Computed values

- wurtzite AlN (space group P6_3mc), missing aluminum atom (V_Al), charge -1, spin 1, about Cs symmetry, nucleus: N with 3 Al at 1.79 to 1.82 Å, 3.37 Å from the atom with the most spin, mean of 2 alike: HSE (remark: the sign means little, as η is near 1) quadrupole coupling eQVzz/h of ¹⁴N -0.43 MHz, field-gradient asymmetry η 0.91
- the gas-phase reaction BiH2(hmds) → BiH + SiMe3(NHSiMe3), hmds: bis(trimethylsilyl)amido: PBE0-D3(BJ) (remark: not checked against measurements; spin-orbit coupling is treated only roughly) reaction enthalpy at 298 K -10.1 kJ/mol, reaction entropy at 298 K and 1 bar 157 J/(mol K)